Calculations on ErSi2 [P6/mmm] with r2SCAN yield a σ_abs/V for a small spherical nanoparticle in water at λ = 400–700 nm of 12 μm²/μm³ and a σ_abs/V for a small spherical nanoparticle in water at λ = 700–1350 nm of 3.9 μm²/μm³.
With r2SCAN, we obtain for selenospinel CuRh₂Se₄ a σ_abs/V for a small spherical nanoparticle in water at λ = 400–700 nm of 13 μm²/μm³ and a σ_abs/V for a small spherical nanoparticle in water at λ = 700–1350 nm of 4.3 μm²/μm³.
With r2SCAN, we obtain for tetragonal BaPt₂SnSb [#129] a σ_abs/V for a small spherical nanoparticle in water at λ = 400–700 nm of 26 μm²/μm³ and a σ_abs/V for a small spherical nanoparticle in water at λ = 700–1350 nm of 7.0 μm²/μm³.
Calculations on tetragonal SmCo₉Si₄ [#140] with r2SCAN yield a σ_abs/V for a small spherical nanoparticle in water at λ = 400–700 nm of 17 μm²/μm³ and a σ_abs/V for a small spherical nanoparticle in water at λ = 700–1350 nm of 5.0 μm²/μm³.
Calculations on tetragonal Ba₄AlAs₄ [#137] with r2SCAN+rVV10 yield a σ_abs/V for a small spherical nanoparticle in water at λ = 400–700 nm of 9.4 μm²/μm³ and a σ_abs/V for a small spherical nanoparticle in water at λ = 700–1350 nm of 4.6 μm²/μm³.
With r2SCAN, we obtain for Pd2TiIn [P63/mmc] a σ_abs/V for a small spherical nanoparticle in water at λ = 400–700 nm of 14 μm²/μm³ and a σ_abs/V for a small spherical nanoparticle in water at λ = 700–1350 nm of 4.5 μm²/μm³.
With r2SCAN, we obtain for orthorhombic CaLaNiCu [#38] a σ_abs/V for a small spherical nanoparticle in water at λ = 400–700 nm of 21 μm²/μm³ and a σ_abs/V for a small spherical nanoparticle in water at λ = 700–1350 nm of 6.5 μm²/μm³.
With r2SCAN, we obtain for cubic Sr₅Ir₆O₁₈ [#204] a σ_abs/V for a small spherical nanoparticle in water at λ = 400–700 nm of 7.7 μm²/μm³ and a σ_abs/V for a small spherical nanoparticle in water at λ = 700–1350 nm of 17 μm²/μm³.
Calculations on rhombohedral SrCu₂Ga [#166] with r2SCAN yield a σ_abs/V for a small spherical nanoparticle in water at λ = 400–700 nm of 41 μm²/μm³ and a σ_abs/V for a small spherical nanoparticle in water at λ = 700–1350 nm of 3.5 μm²/μm³.
Calculations on orthorhombic Sc₄Se₂S [#65] with r2SCAN yield a σ_abs/V for a small spherical nanoparticle in water at λ = 400–700 nm of 34 μm²/μm³ and a σ_abs/V for a small spherical nanoparticle in water at λ = 700–1350 nm of 6.6 μm²/μm³.
With r2SCAN, we obtain for orthorhombic LaIrSi₂ [#63] a σ_abs/V for a small spherical nanoparticle in water at λ = 400–700 nm of 19 μm²/μm³ and a σ_abs/V for a small spherical nanoparticle in water at λ = 700–1350 nm of 7.6 μm²/μm³.
Calculations on tetragonal TaFe₂Al₅ [#139] with r2SCAN yield a σ_abs/V for a small spherical nanoparticle in water at λ = 400–700 nm of 12 μm²/μm³ and a σ_abs/V for a small spherical nanoparticle in water at λ = 700–1350 nm of 4.1 μm²/μm³.
With r2SCAN, we obtain for monoclinic PtAu₂Zn₈ [#12] a σ_abs/V for a small spherical nanoparticle in water at λ = 400–700 nm of 16 μm²/μm³ and a σ_abs/V for a small spherical nanoparticle in water at λ = 700–1350 nm of 2.5 μm²/μm³.
With r2SCAN, we obtain for ZrZnAl [P63/mmc] a σ_abs/V for a small spherical nanoparticle in water at λ = 400–700 nm of 14 μm²/μm³ and a σ_abs/V for a small spherical nanoparticle in water at λ = 700–1350 nm of 5.4 μm²/μm³.
Calculations on monoclinic Ti₂Ta₃Si₄ [#14] with r2SCAN yield a σ_abs/V for a small spherical nanoparticle in water at λ = 400–700 nm of 15 μm²/μm³ and a σ_abs/V for a small spherical nanoparticle in water at λ = 700–1350 nm of 5.3 μm²/μm³.
Calculations on tetragonal Au₄Zn₃Al [#139] with r2SCAN yield a σ_abs/V for a small spherical nanoparticle in water at λ = 400–700 nm of 11 μm²/μm³ and a σ_abs/V for a small spherical nanoparticle in water at λ = 700–1350 nm of 3.0 μm²/μm³.